hexagonal GeMn<sub>3</sub>(10-10) slab (P6<sub>3</sub>/mmc) | r²SCAN | surface energy γ: 1.1 J m⁻²
Sc-Ni-Cu-Ga compound ScNiCuGa (F-43m), (210) surface plane, spin-restricted | r²SCAN | surface energy γ: 1.7 J m⁻²
ZrBe<sub>4</sub>C<sub>3</sub> (zirconium beryllium carbide) (R-3m), (10-14) surface plane | r²SCAN | surface energy γ: 1.4 J m⁻²
BaMoO<sub>3</sub> (barium molybdenum oxide) (R-3m), (01-12) surface plane | r²SCAN | surface energy γ: 1.1 J m⁻²